DFT results

Within r2SCAN+rVV10, a surface Ti atom (bonded to 8 Si, and to O of the adsorbate; level with the adsorbate-free surface's top heavy atom; one of 2 alike) beside intact adsorbed CF3COOH on bare (001) surface of C54-TiSi2 (surface coverage 0.64 nm⁻²) (remark: the thin slab distorts; the surface is metastable, as it has a lower form) is found to have a shortest bond length Ti-Si of 2.56 Å, a longest bond length Ti-Si of 2.91 Å and a bond length Ti-O (to the adsorbate) of 2.32 Å.